Simulation summary

At the DFT-LDA level, antiparallel bilayer PtS₂ sliding from AbC AcB to AbC BaC stacking (biaxial strain of -2%, stacking sequence read from the bottom up, capital letters denote anions) (remark: not checked against measurements) shows an E_DW (shear wall, FK model) of 0.964 eV/nm, an energy per unit length of a tensile strain soliton (FK model) of 1.660 eV/nm and a tensile domain wall thickness in the FK model of 4.64 nm.
According to HSE06 hybrid DFT, Au substituting for Si in alpha-quartz silica [P3₂21, #154] (charge +1, spin 1, about C1 symmetry, nucleus: O with 2 Si at 1.59 to 1.63 Å, 4.06 Å from the atom with the most spin) has a PAW-sphere p spin population of the atom of 0.048 electrons.
At the r2SCAN meta-GGA level, oxygen-vacancy–fluorine complex near the interface of an amorphous Al₂O₃ film on amorphous InGaZn₄O₇ (within non-crystalline Al₂O₃, 0.4 Å from interface no. 2) (remark: one site in one model; a nearby site is lower; a lower state of another sort isn't counted; includes a wider rearrangement of the stack; an unsure charge correction; a lower structure may be missing; not checked against measurements) shows a passivation reaction energy referenced to F₂ molecules, with the Fermi level at mid-gap of amorphous InGaZn₄O₇ (negative = exothermic) of -3.93 eV and an energy change on passivation from HF, evolving 1/2 H₂, with the Fermi level at midgap of amorphous InGaZn₄O₇ (exothermic < 0) of -1.11 eV.
According to ωB97M(2) with measured sublimation enthalpies and rev-vdW-DF2's formation energy of the solid, the reaction CoCp(CO)2(g) + AlI3(g) + 5/2 H2(g) → CoAl(s) + CH3CHCH2(g) + C2H4(g) + 2 CO(g) + 3/2 I2(g) (remark: the same calculation in ωB97M-V missed its lab check) has a heat of reaction at 298 K (ΔH) of 4.25 eV.
At the r2SCAN+rVV10 level, the reaction NH3(g) + CH3* → NH2* + CH4(g) (exchange with a surface group; the molecule's H atom bonds to the surface group's C atom, and the rest of the molecule stays on the surface) at a surface In atom on H-terminated InN(0001) apart from the reaction site (H adatoms at 0.75 per surface atom, one of them on an adjacent In, 1.30 nm² cell) shows a zero-point energy correction to the activation energy from the adsorbed state of -0.16 eV, a zero-point energy correction to the transition-state energy relative to the separated reactants of -0.04 eV, a zero-point energy correction to the adsorption energy before reaction of 0.12 eV and a ZPE contribution to the overall reaction energy, with reactants and products both at infinite separation of 0.04 eV.
According to r2SCAN on r2SCAN+rVV10 geometries, intact adsorbed AlMe2(OiPr) on amorphous InGaZnO₄ surface at a coverage of 6.9 OH per nm² (surface concentration Γ = 0.86 nm⁻²) (remark: one small patch, and a learned potential made the glass; the surface is metastable, as it has a lower form; a bond of the surface opens) has an adsorbate-induced vacuum level shift relative to the adsorbate-free surface of 0.12 eV.
At the rev-vdW-DF2 level, Co₂Al₅ [P6₃/mmc, #194] shows a minimum Al-Al distance of 2.615 angstrom, a closest Al-Co contact of 2.336 angstrom and a minimum Co-Co distance of 2.935 angstrom.
According to r2SCAN meta-GGA, an H atom (neighbours Ga at 1.69 Å (which has 4 O), Ga at 1.69 Å (3 O); nearest O at 2.52 and 2.60 Å) at an O vacancy holding one H (charge 0; as H on metal; the missing O was bonded to 3 Ga; nearest metals Ga at 1.7 Å, Ga at 2.0 Å, Ga at 2.2 Å, Ga at 3.0 Å and Ga at 3.4 Å) in a-Ga₂O₃ (remark: not checked against measurements; a learned potential made the glass; this form is never the stable one in HSE06) has an isotropic part of the ¹H hyperfine tensor of 119 MHz, a principal value of A(¹H) with the smallest magnitude of 108 MHz, a ¹H HFCC (intermediate-magnitude principal component) of 109 MHz and a principal hyperfine parameter A_ii of ¹H (largest in magnitude) of 140 MHz.
According to harmonic transition-state theory on rev-vdW-DF2, the reaction IrCp(CO)2* → IrCp(CO)* + CO* on Si-terminated IrSi(011) (axes b < a < c) (remark: this method missed its lab check on barriers) has a log10(k_f/s⁻¹) at 200 °C of 11.5, a log10(k_f/s⁻¹) at 300 °C of 11.9, a log10(k_f/s⁻¹) at 400 °C of 12.1, a log10 of the reverse rate constant in s⁻¹ at 300 °C, per site at unit coverages of 8.8 and a log10 of the reactive sticking coefficient at 300 °C of 0.0.
According to PBEsol + Boltzmann transport with electron-phonon scattering, RuAl₂ [I4/mmm, #139] (remark: the same calculation in r2SCAN missed its lab check on Hall coefficients for a constant mean free path; its Fermi surface is small, so slight doping could change this greatly; it has a gap, or nearly one, in some functional, so may be no metal) has a normal Hall coefficient at 295 K (low field along a, negative for n-type conduction) of 330 ×10⁻¹⁰ m³/C, an ordinary Hall coefficient R_0 in the low-field limit (T = 295 K, H ∥ c, negative for electrons) of 272 ×10⁻¹⁰ m³/C, an ordinary ⟨R_H⟩ (295 K, B → 0, orientation average) of 311 ×10⁻¹⁰ m³/C and a phonon-limited Hall mobility at 295 K from direction-averaged transport coefficients of 760 cm²/(V s).
At the HSE06 hybrid DFT level, Hf₀.₅Zr₀.₅O₂ (Pca2₁) doped with Si at 6.25% of the cation sublattice (cell and ions relaxed to zero stress, single Hf₁₅Zr₁₅Si₂O₆₄ SQS cell) (remark: not checked against measurements; the polar phase is strongly distorted; the cell is held, and may deform if free) shows a ⟨ε_∞⟩ of 4.43.
According to ωB97M-V//ωB97X-D3(BJ), gaseous SbF4 (name: antimony tetrafluoride) has a fluorine 2p content of the orbital vacated by vertical electron removal of 44 %, an antimony 5s content of the orbital vacated by vertical electron removal of 35 %, an antimony 5p content of the orbital vacated by vertical electron removal of 17 % and an RMS radius of the orbital vacated by vertical ionization of 1.7 angstrom.
At the LC-ωPBE-D3(BJ)/SMD//B3LYP-D4 level, the rupture of the Si–O linkage in an anionic cluster model of borosilicate glass, Si(OH)₃-OB(OH)₃⁻, by HF with water as solvent (3 extra explicit H2O, [etchant] = 1 M, associative alternative to the lowest pathway found) (remark: this method missed its lab check) shows a Gibbs free energy of activation ΔG‡ at 25 °C for the greatest climb from the reactants or any previously reached minimum of 64.0 kJ mol⁻¹.
At the ωB97M-V//ωB97X-D3(BJ) level, gaseous GeCl3(dmp) (name: trichloro(3-dimethylaminopropyl)germane) shows a Cl 3p character of the added electron's orbital in the geometry-optimised anion of 37 %, a Ge 4s character of the added electron's orbital in the geometry-optimised anion of 25 %, a Ge 4p character of the added electron's orbital in the geometry-optimised anion of 22 %, a C 2p character of the added electron's orbital in the geometry-optimised anion of 5 % and an rms radius of the anion orbital holding the extra electron after geometry relaxation of 2.3 angstrom.
At the RPBE//r2SCAN+rVV10 level, the reaction Mg(C5H5)2(g) + NH2* → NH(MgC5H5)* + C5H6(g) (exchange with a surface group; the two bonds swap partners) at a surface Ga atom on otherwise clean (101̄0)-oriented In₀.₂₅Ga₀.₇₅N surface (next to an H-covered N atom, in-plane cell area 1.39 nm²) (remark: not checked against measurements; a higher saddle may lie on the way; a lower path may exist; crowded by its periodic images; one random arrangement of the alloy; the saddle covers only a later part of the step) shows a reaction barrier referenced to the starting point of the path of 1.50 eV, a transition-state energy relative to the separated reactants of 0.74 eV and a reverse barrier height with respect to the products in their adsorbed state of 0.44 eV.
At the a mean-field microkinetic model on r2SCAN+rVV10//rev-vdW-DF2 (worse than guessing on published processes) level, thermal ALD of NbSi2 on Si-terminated NbSi2(10-12) from NbI5, then SiH4 (doses: 10 Pa for 2 s then 100 Pa for 10 s, with 5 s purges) (remark: this model missed its lab check; saturation is unsure, as dense layers rebuild the surface; etching; that may be false, as this functional puts deposition too far uphill; the amount may depend on the film's assumed reach) shows a net Nb deposition per ALD cycle at 200 °C of -5.0 atoms/nm², a net Si deposition per ALD cycle at 200 °C of -10 atoms/nm², a net Nb deposition per ALD cycle at 300 °C of -5.0 atoms/nm², a net Si deposition per ALD cycle at 300 °C of -10 atoms/nm², a net Nb deposition per ALD cycle at 400 °C of -5.0 atoms/nm² and a net Si deposition per ALD cycle at 400 °C of -10 atoms/nm².
According to r2SCAN + a wind-force scattering model, the exchange of a solute Ge atom with a neighboring Nb vacancy in niobium [Im3̄m, #229] (jump vector (0.5, 0.5, 0.5) in fractional coordinates, jump length 2.86 Å) (remark: this method missed its lab check; its sign is often wrong in transition metals) has an electron-wind coefficient K = Z*_wind ρ for current along the jump (negative for a push along the electron flow) of 71 μΩ-cm.
At the rev-vdW-DF2 level, *CH₃I → *CH₃ + *I on CoSi₂(111) (Si-terminated) (remark: this method missed its lab check) shows an intrinsic activation energy of the surface step, from the adsorbed reactant of 0.72 eV and an apparent activation energy relative to the gas-phase reactant of 0.27 eV.
At the DLPNO-CCSD(T)/CBS//B3LYP-D4 plus ωB97M-V/SMD solvation level, the oxidation of the Si–C bond in SiF₃-CH₃ (a cluster model of a low-k organosilicate dielectric) by aqueous H₂O₂ (stepwise oxidative pathway, 1 M etchant, 3 added explicit waters) (remark: this method missed its lab check) shows a ΔG(separated reactants → reactant complex) at 25 °C of 31.6 kJ mol⁻¹, a ΔG of the adduct intermediate with respect to the separate reactants at 25 °C of 64.8 kJ mol⁻¹, a Gibbs energy of the second transition state relative to the separated reactants (C-O forms, Si-C breaks and O-O breaks, 25 °C) of 135.4 kJ/mol and a Gibbs free energy of the product complex relative to the separated reactants at 25 °C of -304.0 kJ mol⁻¹.
According to r2SCAN-D4//ωB97X-D3(BJ), the gas-phase dissociative electron attachment e⁻ + Ru(EtCp)Me(CO)2 → RuMe(CO)2 + EtCp⁻ (remark: not checked against measurements) has a thermochemical threshold E_th(0 K) of 2.46 eV.
At the r2SCAN+rVV10 level, the reaction Si-CH3 + HF → Si-F + CH4 of one molecule with one Si-CH3 bond in OSG (SiCOH) with two methyl groups per three Si atoms (modeled as Si₂₇C₁₈O₄₅H₅₄) (one bond chosen as representative, 1.84 Å long, coordination 3 O + 1 C at the attacked Si and 3 H + 1 Si at the leaving C, angles to the bond at that C 110°, 111°, 111°) (remark: this method missed its lab check on reaction energies; the glass is a bond-switching model) shows an E_products − E_reactants (free molecule and empty glass as reactants, byproduct removed to the gas phase) of -1.50 eV.
According to r2SCAN meta-GGA, Ga substituting for Si in C54-titanium disilicide (remark: not checked against measurements) has a lowest eigenvalue of the elastic dipole tensor (positive for lattice expansion) of 2.6 eV, an intermediate eigenvalue of the elastic dipole tensor (positive for lattice expansion) of 3.3 eV and a largest eigenvalue of the defect force-dipole tensor (positive when the defect expands the lattice) of 4.5 eV.
According to PBEsol on HSE06 geometries, B on C's site in 4H-SiC [P63mc] (4H polytype, charge +1, spin 1, on the quasi-cubic site of C, about Cs symmetry, nucleus: Si with 4 C at 1.88 to 1.90 Å, 4.77 Å from the atom with the most spin, mean of 2 alike) (remark: the ground state is unsure; the isotropic part lacks core polarization) has a Si-29 contact hyperfine constant of 2.78 MHz and a ²⁹Si dipolar hyperfine coupling T (A∥ = a_iso + 2T) of -1.44 MHz.
According to r2SCAN+rVV10, a single W atom adsorbed on Ag(111) (unreacted adsorbed state) (remark: this method missed its lab check) has an E_bind vs. free atom (> 0 if bound) of 2.35 eV.